Computed values

Formula & Space group & Method & Result \\
\hline
C$_8$H$_{14}$ClN$_3$O$_4$ & P$\bar{1}$ & r2SCAN+rVV10 & m$_e$* along a 3.0 m_0; conduction-band effective mass 6° off the ac-plane normal 41 m_0 \\
La$_3$Si$_2$O$_7$Cl$_3$ & P2$_1$ & r2SCAN shifted to the HSE06 gap & refractive index at 589 nm for light polarized along b 1.83; refractive index at 589 nm at 3° to the c axis 1.84; refractive index at 589 nm nearly normal to the bc plane 1.85 \\